monoclinic HfO2(001) on amorphous SiO2, Hf atom (bonded to 7 O at 2.06 to 2.25 Å; 2.7 Å from the defect's centre; 4.1 Å into the monoclinic HfO2 from the interface) at interstitial H (charge +1; 5.6 Å into the monoclinic HfO2 from the interface) in a stack; PBEsol ΔSCF on HSE06 geometries (remark: atoms' shifts narrowly missed their lab check; one small model of the interface; the frozen core made Hf's shifts 21% too large in test molecules); core-level Hf 4f binding-energy shift (relative to the mean line inside the monoclinic HfO2 without the defect) 0.40 eV; initial-state part of the Hf 4f shift (relative to the mean line inside the monoclinic HfO2 without the defect) 0.38 eV; final-state (screening) part of the Hf 4f shift (relative to the mean line inside the monoclinic HfO2 without the defect) 0.02 eV